{"compound": "Co₄ZnGa₁₁(111)", "space_group": "#10", "method": "RPBE", "remark": "on the CoGa2 side of (111), next to Co", "barrier to splitting adsorbed H2 in RPBE [eV]": 0.12, "transition-state energy for splitting H2 in RPBE [eV]": -0.35, "energy of H2's fragments side by side in RPBE [eV]": -0.37}